Computed values

B$_6$N$_3$AsP$_2$ in Cm, monoclinic was studied in GFN1-xTB (tight binding) (remark: doubtful: the cell and its end members may not have kept one structure), where its alloy formation enthalpy from the Cm parent compounds B$_2$NP and B$_2$NAs equals -0.274 meV/atom.